Computed values

With HSE, we obtain for Pd substituting for Ga in GaN (gallium(III) nitride) (remark: a charge may not be stable) a highest stable charge of 2 e and a lowest stable charge of -2 e.